Simulation summary

- InGaZnO4 (R3m) containing 3.1×10²¹ cm⁻³ of Nb_Ga defects (25% of Ga sites), Ga/Zn layer-ordered crystal, periodic neutral dopants on C_s sites, pristine r2SCAN cell, no SOC: LAK on r²SCAN geometries (remark: not checked against measurements; another form is close in energy, and other methods may prefer it; dopant states pin the Fermi level, so the carrier count is an estimate) mean energy of the third-lowest majority-spin Nb d level in the conduction band (above the valence band edge) 4.31 eV, bottom of the third-lowest majority-spin Nb d level in the conduction band (above the valence band edge) 3.91 eV, top of the third-lowest majority-spin Nb d level in the conduction band (above the valence band edge) 4.90 eV, filling of the third-lowest majority-spin Nb d level in the conduction band 0.0 %, share on Nb of the third-lowest majority-spin Nb d level in the conduction band 63 %
- gas-phase dissociation Rh(cod)⁺ → Rh⁺ + cod, cod: 1,5-cyclooctadiene: ωB97M-V//ωB97X-D3(BJ) (remark: not checked against measurements; far from the other functionals; an atom's spin-orbit lowering may be too small) reaction energy for dissociation at 0 K 3.90 eV
- an isolated pair of neutral S and Sb atoms, lowest electronic state found, spin-unrestricted: scalar-relativistic r²SCAN ⟨S²⟩ at 0.6 Å 0.79, ⟨S²⟩ at 0.7 Å 0.76, ⟨S²⟩ at 0.8 Å 0.76, ⟨S²⟩ at 0.9 Å 0.76, ⟨S²⟩ at 1 Å 0.76, ⟨S²⟩ at 1.1 Å 0.76
- the reaction SiI3OCH(CH2N(CH3)2)(CH3)* → SiI2OCH(CH2N(CH3)2)(CH3)* + I* on Ni/Si-terminated NiSi(111): r²SCAN+rVV10//rev-vdW-DF2 (remark: not checked against measurements) Δ_rE for separately adsorbed species -1.70 eV
- the gas-phase dissociative ionization e⁻ + SnH2Me2 → SnHMe2⁺ + H + 2 e⁻: ωB97M-V//ωB97X-D3(BJ) (remark: not checked against measurements) thermochemical reaction threshold ΔE(0 K) 9.89 eV
- GaN/SiO2 heterostructure formed on the polar surfaces of GaN, Ga atom (bonded to 3 N at 1.87 to 1.89 Å; 2.3 Å from the defect's centre; 1.0 Å into the GaN from the interface at the Ga face (0001) of GaN) at an O vacancy (charge +2; 1.2 Å into the amorphous SiO2 from the interface at the Ga face (0001) of GaN) in a stack: r²SCAN ΔSCF on HSE06 geometries (remark: atoms' shifts narrowly missed their lab check; one small model of the interface; atoms move off their sites) shift in the gallium 2p core-electron binding energy from its mean inside the pristine GaN 1.71 eV
- zinc-blende-type Al0.67Sc0.33N alloyed with Gd at a cation fraction of 4.17%, relaxed lattice parameters and positions (zero stress), one Al30Sc16Gd2N48 SQS, no configurational averaging: r²SCAN+rVV10 (remark: not checked against measurements) unit-cell parameter a 4.570 Å
- uncharged aqueous species [TiF(OH)3(H2O)2], S = 0 state in a distorted octahedral environment: B3LYP-D4/C-PCM with no outer waters length of the O–H bond to the most positive H atom 0.971 Å, ZPE correction 231.0 kJ/mol, number of atoms directly bonded to the titanium atom 6
- gas-phase reaction of RhH(CO)3 with SiH2Cl2 giving the oxidative-addition product RhH(SiH2Cl)Cl(CO)3: transition-state theory with Eckart tunneling on ωB97M-V//ωB97X-D3(BJ) (remark: this method missed its lab check on rates; may be far slower at low pressure) log10(k_∞/cm³ molecule⁻¹ s⁻¹) at 100 °C -23.7, log10(k_∞/cm³ molecule⁻¹ s⁻¹) at 200 °C -22.0, log10(k_∞/cm³ molecule⁻¹ s⁻¹) at 300 °C -20.8, log10(k_∞/cm³ molecule⁻¹ s⁻¹) at 400 °C -19.9
- silicon-doped wurtzite Al0.75Sc0.25N (6.25% of the cation sites) with 2.08% compensating cation vacancies, (0001)-oriented film at +2% biaxial strain, single Al32Sc12Si3N48 special quasirandom structure: r²SCAN+rVV10 Al effective coordination number 3.9, mean interatomic distance from Al to its bonded neighbors 1.912 Å, Sc effective coordination number 4.1, mean interatomic distance from Sc to its bonded neighbors 2.098 Å, Si effective coordination number 3.8, mean interatomic distance from Si to its bonded neighbors 1.781 Å
- NH2NH adsorbed on Ru(0001) precovered with 1.9 acac per nm², 1.59 nm² cell, acac: acetylacetonate: r²SCAN+rVV10//rev-vdW-DF2 (remark: the same calculation in rev-vdW-DF2 missed its lab check on clean surfaces) formation energy w.r.t. NH3(g) + H2(g) 0.29 eV
- the reaction SiCl3I* → SiCl3* + I* on Si-terminated HfSi(210) (axes b < c < a): harmonic transition-state theory on optB88-vdW//rev-vdW-DF2 (remark: the same calculation in rev-vdW-DF2 missed its lab check on barriers; an adsorbate has partly split; the barrier may be too low, as DFT didn't follow the whole path; it probably has a faster way to split) log10(k_f/s⁻¹) at 200 °C 10.5, log10(k_f/s⁻¹) at 300 °C 10.8, log10(k_f/s⁻¹) at 400 °C 11.0
- Si(100)-(2×1), with one H on each dimer atom, etch step (*Ge)2(*SiH)SiF + HF(g) → (*Ge)2SiF2 + *SiH2 (HF breaking the Si-Si dimer bond; Ge in place of two of the site's Si neighbours), 1.18 nm² cell: transition-state theory on ωB97M-V//r²SCAN+rVV10 with a CCSD(T) cluster correction (remark: r2SCAN+rVV10 missed its lab check on barriers) log10 of the pseudo-first-order rate constant in s⁻¹ per free site, from the gas at 1 Torr and 25 °C -20.2, log10 of the pseudo-first-order rate constant in s⁻¹ per free site, from the gas at 1 Torr and 250 °C -10.1, log10 of the pseudo-first-order rate constant in s⁻¹ per free site, from the gas at 1 Torr and 600 °C -4.7, log10 of the first-order rate constant in s⁻¹ for reaction of the adsorbed reactant at 25 °C -15.8, log10 of the first-order rate constant in s⁻¹ for reaction of the adsorbed reactant at 250 °C -3.7, log10 of the first-order rate constant in s⁻¹ for reaction of the adsorbed reactant at 600 °C 2.8
- amorphous Si40C44H60 (SiC:H, [H] = 42 at.%), one H2O molecule, one supercell's bottleneck, ring window of 9 Si + 9 C atoms, centered 1.53 Å from the nearest atom of the guest-free host, minimum contact distance d(H–H) = 1.79 Å: PBE0-D3(BJ) on r²SCAN+rVV10 geometries (remark: not checked against measurements; the glass is a bond-switching model) permeation barrier (highest point on the lowest-barrier path through the glass, relative to the free gas) 0.96 eV, diffusion activation energy E_D (maximum along the most favourable pathway through the glass, measured from the most stable site) 1.40 eV
- ScPd in Pm-3m: r²SCAN (remark: not checked against measurements) ρ₀λ figure of merit in the constant-mean-free-path approximation 7.85 ×10⁻¹⁶ Ω m²
- gas-phase ion-pair formation e⁻ + AlMe2(NSi2H6) → AlMe2⁺ + NSi2H6⁻ + e⁻: B2GP-PLYP-D3(BJ)//ωB97X-D3(BJ) (remark: not checked against measurements) thermochemical reaction threshold ΔE(0 K) 8.19 eV
- the aqueous cleavage of the Hf-O bond of Hf(OH)3-OSi(OH)3 (a cluster model of a silicate of Hf) by H3PO4, 3 further explicit waters, etchant at 1 mol/L, a path on which the metal first binds the new group: ωB97M-V/C-PCM//B3LYP-D4 (remark: this method missed its lab check; the metal has fewer neighbors than in many solids, so may react far more easily than its film; the metal may hold too few waters; ωB97M-V's barriers on metals are below measured ones; forms with a further bridge, which can be much lower, were left out) activation free energy at 25 °C (largest rise from the reactants or any earlier minimum, on or off the pathway) 54.8 kJ/mol, log10 of the Eyring rate constant per bond (s⁻¹) at 25 °C and 1 M etchant 3.2
- OH-terminated amorphous InGaZnO4 (6.9 OH nm⁻²), reaction O-H* + Ru(tmm)(CO)3 → O-Ru(CO)3(tmm·H)* (Ru(tmm)(CO)3 = tricarbonyl(trimethylenemethane)ruthenium), in-plane cell area 1.16 nm², pressure of the gas 10 Pa: transition-state theory on HSE06-D3(BJ)//r²SCAN+rVV10 (remark: r2SCAN+rVV10 missed its lab check on sticking probabilities; a lower path may exist; one patch of a glass that a learned potential made; the product can fall back, so it assumes a further step that takes 1 s; the saddle may be that of another motion; the slab has a lower form) log10 of the site-normalised net rate (s⁻¹) at 150 °C, parallel reactions not considered -6.6, log10 of the site-normalised net rate (s⁻¹) at 250 °C, parallel reactions not considered -8.0, log10 of the site-normalised net rate (s⁻¹) at 350 °C, parallel reactions not considered -8.9, log10 of the site-normalised net rate (s⁻¹) at 450 °C, parallel reactions not considered -9.5
- antipolar Pbca ZrO2 (001) slab in vacuum (6 cation layers), H2O adsorbed on both surfaces at 2 per 53 Å² each, indexed to lattice parameters 10.1, 5.3 and 5.1 Å: LDA on r²SCAN+rVV10 geometries (remark: not checked against measurements; sensitive to the arrangement of H) absolute value of the vacuum-level discontinuity across the film 0.00 eV
- C-type yttrium(III) oxide, oxygen vacancy, N↑ − N↓ equivalent to 0 μB at q = 0 and 1 μB at q = -1: HSE (remark: such energies were too low in their lab check) vertical optical transition energy for electron ionization at q = -1 1.08 eV
- Ta at the Σ9 symmetric tilt GB in bcc Mo with boundary plane (114) and tilt axis [1-10], taking the place of molybdenum atoms, 4.75 solute atoms per square nanometre: LAK + Landauer transport (remark: the same calculation in r2SCAN missed its lab check on pure metals' clean boundaries; may not be converged) solute contribution to the specific grain boundary resistance -0.060 fΩ m², areal resistance 0.899 fΩ m², mean electron reflectance 51.6 %, ballistic Landauer conductance per unit area 0.5736 ×10¹⁵ S/m²
- the gas-phase dissociative ionization e⁻ + SiH3(vinyl) → SiH2(vinyl) + H⁺ + 2 e⁻: PBE0-D3(BJ)//ωB97X-D3(BJ) (remark: not checked against measurements) thermochemical reaction threshold ΔE(0 K) 17.25 eV
- Zn5La in P6/mmm, cell and coordinates from the r²SCAN meta-GGA: HSE Fermi velocity averaged over the Fermi surface 7.21 ×10⁵ m/s
- a shorted capacitor of wurtzite GaN (0001) between Nb-ended NbN(111) electrodes, 8 cation planes thick, rock-salt NbN strained to fit the film, single domain, planes counted from the interface that the polarization points away from: r²SCAN+rVV10 (remark: not checked against measurements; an interface reacted) layer-resolved density of states at E_F for cation layer 1 0.027 per eV per cation, layer-resolved density of states at E_F for cation layer 2 0.0024 per eV per cation, layer-resolved density of states at E_F for cation layer 3 0.00049 per eV per cation, layer-resolved density of states at E_F for cation layer 4 0.00016 per eV per cation, layer-resolved density of states at E_F for cation layer 5 0.00076 per eV per cation, layer-resolved density of states at E_F for cation layer 6 0.0037 per eV per cation
- gaseous SiF2(SH), name: difluoro(sulfanyl)silicon: binary-encounter-Bethe (BEB) theory on Hartree-Fock orbitals with an ωB97M-V threshold (remark: not checked against measurements) Maxwellian EII rate coefficient at kT_e = 2 eV 2e-16 m³/s, Maxwellian EII rate coefficient at kT_e = 3 eV 1.5e-15 m³/s, Maxwellian EII rate coefficient at kT_e = 5 eV 9.6e-15 m³/s, Maxwellian EII rate coefficient at kT_e = 10 eV 5e-14 m³/s
- 4H-carborundum in P6_3mc, complex formed by a fluorine substitutional on carbon and the oxygen interstitial, 4H polytype, charge 0, spin 1/2, on the quasi-cubic site of C, about Cs symmetry, nucleus: Si with 1 F at 1.77 Å and 3 C at 1.84 to 1.85 Å, with the most spin, mean of 2 alike: DD-PBE0 on HSE06 geometries (remark: probably depends on the cell's size; the isotropic part lacks core polarization) isotropic ²⁹Si hyperfine parameter A_iso -48.5 MHz, axial component b of the ²⁹Si hyperfine tensor (A∥ = a + 2b) -19.3 MHz
- wz-Al0.67Sc0.33N with a cation-site La concentration of 12.5%, relaxed lattice parameters and positions (zero stress), one Al26Sc16La6N48 SQS, no configurational averaging: r²SCAN (remark: the same calculation in r2SCAN+rVV10 missed its lab check) ordinary component of the high-frequency dielectric tensor, E ⊥ c 5.59, ε∞ (E ∥ c) 5.74
- the reaction CCHCH2CHCCH2CH2CO* → CCHCH2CHCCHCH2CO* + H* on Ir(111): optB88-vdW//rev-vdW-DF2 (remark: not checked against measurements) Δ_rE for separately adsorbed species 0.01 eV
- α-cristobalite SiO2(101) with a surface NH2 density of 4.9 nm⁻², band of the N-H stretch of NH2 bonded to Hf and Si (the higher in wavenumber of 2 such; one mode per cell) at the reacting site after the step N-H* + HfCl4 → N-HfCl3* + HCl, 1.6 nm² supercell: rev-vdW-DF2 (remark: such values missed their lab check in r2SCAN+rVV10; one of several forms of this termination; the product may have lower forms) harmonic vibrational wavenumber ν̃ 3410 1/cm
- gas-phase reaction BiH2(iPr) → BiH3 + propene: r²SCAN-D4//PBE0-D3(BJ) (remark: not checked against measurements) ΔH_298K for the reaction 91.0 kJ/mol
- Ge in Fd-3m, Sn on Ge's site at the perfect screw dislocation, Burgers vector 1/2⟨110⟩, line along ⟨110⟩, core structure: glide set, reconstructed with a double period, one defect per 16.1 Å of line: r²SCAN (remark: this method missed its lab check in Si) binding energy to the dislocation (positive = attractive) at a Fermi level 0.05 eV above the VBM 0.21 eV, binding energy to the dislocation (positive = attractive) at a Fermi level 0.15 eV above the VBM 0.21 eV
- Pca21-phase HfO2 doped with 6.25% La and 3.12% Ce (cation-site basis) and containing 1.56% compensating O vacancies (O-site basis), relaxed lattice parameters and positions (zero stress), one Hf29La2CeO63 SQS, no configurational averaging: DFT-LDA direction-averaged clamped-strain static permittivity 22.9, ε_a at fixed strain (static, long axis) 20.4, κ along b (static, fixed strain) 24.5, low-frequency dielectric constant along [001], the polar axis, at constant strain 23.8